First-principles data

## Ca2Ni3As [R-3m]
vdW-DF2 results
formation enthalpy: -0.45 eV/atom

## ordered AgCl<sub>0.5</sub>I<sub>0.5</sub> [P3m1]
DFT-LDA results
formation enthalpy: -0.41 eV/atom

## Ga2Al4As3Sb3 [P3m1]
vdW-DF-C09 results
remark: doubtful: it includes the strain energy of another functional's geometry
formation enthalpy: -0.23 eV/atom

## VCu3 [Fm-3m]
r2SCAN meta-GGA results
formation enthalpy: 0.16 eV/atom

## Pd<sub>3</sub>V<sub>2</sub> [I4/mmm]
MACE-MPA-0 (machine-learned potential) results
formation enthalpy: -0.22 eV/atom

## SnAu<sub>2</sub>Ag<sub>5</sub>Sb [Imm2]
OFR2 results
formation enthalpy: 0.06 eV/atom

## Co<sub>4</sub>Nb<sub>3</sub>Ge<sub>4</sub> [Immm]
AM05 results
remark: doubtful: it includes the strain energy of another functional's geometry
formation enthalpy: -0.44 eV/atom

## Zr2TiWSi4 [Pm]
MACE-MPA-0 (machine-learned potential) results
formation enthalpy: -0.65 eV/atom

## Al<sub>2</sub>Hf<sub>6</sub>PN [C2/m]
r2SCAN meta-GGA results
formation enthalpy: -0.87 eV/atom

## Ti<sub>5</sub>Si [Cmmm]
MACE-MPA-0 (machine-learned potential) results
formation enthalpy: -0.28 eV/atom

## Li7Pt2 [P-31m]
r2SCAN meta-GGA results
formation enthalpy: -0.28 eV/atom

## Sn<sub>3</sub>Cu [Pm-3m]
PET-OMat-S (machine-learned potential) results
formation enthalpy: 0.19 eV/atom

## Zr3W2 [I4/mmm]
BLYP results
formation enthalpy: 0.12 eV/atom

## Pt<sub>2</sub>TiSe<sub>3</sub>Te<sub>3</sub> [P3m1]
HSE06+D3(BJ) results
formation enthalpy: -0.58 eV/atom

## Ba2PtNiSe6 [Fm-3m]
SCAN results
remark: doubtful: it includes the strain energy of another functional's geometry
formation enthalpy: -0.90 eV/atom

## CuZnMg<sub>5</sub>Ca [C2/m]
r2SCAN meta-GGA results
formation enthalpy: -0.07 eV/atom

## Fe2Ir5Si [Pbam]
r2SCAN meta-GGA results
remark: not the ground state
formation enthalpy: -0.25 eV/atom

## GaRuF<sub>6</sub> [R-3]
r2SCAN+D3(BJ) results
formation enthalpy: -2.35 eV/atom

## Tl4SiGeS10 [P1]
HSE06 hybrid DFT results
remark: doubtful: it includes the strain energy of another functional's geometry
formation enthalpy: -0.22 eV/atom

## Sn5Ge2Si3 [Imm2]
vdW-DF2 results
formation enthalpy: 0.14 eV/atom

## Ir<sub>4</sub>N [Pm-3m]
TM results
formation enthalpy: 0.83 eV/atom

## InAlPBi [P3m1]
PBEsol+D3(BJ) results
formation enthalpy: 0.06 eV/atom

## ordered Mg<sub>1.5</sub>Cd<sub>0.5</sub>SnS<sub>3</sub> [P4mm]
r2SCAN+rVV10 results
formation enthalpy: -0.81 eV/atom

## AuSbO<sub>2</sub> [R-3m]
MACE-MPA-0 (machine-learned potential) results
formation enthalpy: -0.74 eV/atom

## GaAlPd<sub>5</sub>Ca [Cmmm]
MS2 results
remark: doubtful: it includes the strain energy of another functional's geometry
formation enthalpy: -0.72 eV/atom

## In<sub>2</sub>TlCsCl<sub>4</sub> [P2/m]
DFT-LDA results
remark: doubtful: it includes the strain energy of another functional's geometry
formation enthalpy: -1.18 eV/atom

## InSc<sub>2</sub>YN [P4/mmm]
DFT (PBEsol) results
formation enthalpy: -1.18 eV/atom

## ordered FeW<sub>0.5</sub>Mo<sub>0.5</sub>S<sub>4</sub> [Imm2]
OFR2 results
remark: doubtful: it includes the strain energy of another functional's geometry
formation enthalpy: -0.67 eV/atom

## MgGa2SiO6 [R3]
RPA@r2SCAN results
formation enthalpy: -2.55 eV/atom

## NiPbC<sub>2</sub>O<sub>6</sub> [R-3m]
optB88-vdW results
remark: doubtful: it includes the strain energy of another functional's geometry
formation enthalpy: -1.34 eV/atom

## HfTi2VO8 [C222]
SCAN results
remark: doubtful: it includes the strain energy of another functional's geometry
formation enthalpy: -3.31 eV/atom

## InCo<sub>2</sub>Ti<sub>2</sub> [P4/mbm]
DFT-LDA results
remark: doubtful: it includes the strain energy of another functional's geometry
formation enthalpy: -0.39 eV/atom